Calculations on Ni2Cu3Bi3 [C2/m] with r²SCAN+rVV10 yield a density of 10.59 g cm⁻³, an energy above the lowest-energy combination of other phases of 43 meV/atom, a cohesive energy of the solid of 3.69 eV atom⁻¹ and a density of states at the Fermi level of 0.43 per eV per atom.

With r²SCAN, we obtain for Mg<sub>2</sub>Ta<sub>7</sub>V<sub>2</sub>Be<sub>32</sub>C<sub>26</sub> [R3m, No. 160] a maximum magnetic moment on an individual atom of 0.61 μ_B, a magnetisation μ<sub>0M</sub> of 0.00 T, an absolute value of the spin polarization at E<sub>F</sub> of 0.00 % and an E(lowest non-FM order) − E(FM) of -20 meV per magnetic atom.

With r²SCAN+rVV10, we obtain for Ni<sub>2</sub>·H<sub>2</sub>O [Pc, No. 7] a maximum magnetic moment on an individual atom of 0.93 μ_B and an absolute value of the spin polarization at E<sub>F</sub> of 72 %.

Calculations on La<sub>3</sub>Re<sub>3</sub>O<sub>11</sub> [Pn-3, No. 201] with PBEsol yield a magnetic moment of 0.00 μB/atom.

With r²SCAN, we obtain for Mg<sub>3</sub>Mn<sub>2</sub>N<sub>4</sub> [P2/m, No. 10] a heat of formation of -0.65 eV atom⁻¹.

Calculations on ZrCoAs [F-43m, No. 216] with r²SCAN yield a G of 90 GPa and an elastic modulus of 228 GPa.

With r²SCAN, we obtain for ordered Ga<sub>1.5</sub>Al<sub>0.5</sub>O<sub>3</sub> [P2<sub>1</sub>/c, No. 14] a magnetic moment of 0.00 μB/atom.

Calculations on NiInO<sub>3</sub> [P2<sub>1</sub>/c, No. 14] with HSE06 yield a magnetic moment of 0.20 μB/atom.